[HSE06 (relaxed in HSE06)] O-site Cl dopant in low-density a-InGaZnO₄ (5.53 g/cc), O position, pre-defect bond distances (Å): 1.86 (Ga), 1.94 (Zn), 2.32 (In), 2.40 (In) (remark: a learned potential made the glass; not checked against measurements; one site in one model; a lower form of another sort isn't counted): reaction energy ΔE for V_O (charge 0) + ½Cl₂ → filled site (charge +1) with EF at the conduction band minimum (negative if favourable) = -1.41 eV, reaction energy ΔE for V_O (charge +2) + ½Cl₂ → filled site (charge +1) with EF at the conduction band minimum (negative if favourable) = -1.67 eV